Computed values

| compound | space group | case | functional | remark | highest Γ-point phonon frequency [cm⁻¹] |
|---|---|---|---|---|---|
| Al3PAsSb | P3m1 | - | LDA | without LO-TO splitting | 432 |
| hcp Y | - | under biaxial strain of +2.4% in the (0001) plane, other dimensions fixed | MEAM (force field) | without LO-TO splitting | 130 |